DFT results

NaPd<sub>3</sub>Hg<sub>5</sub> (P6/mmm, no. 191) / r2SCAN meta-GGA / shear modulus: 15 GPa / modulus of elasticity: 41 GPa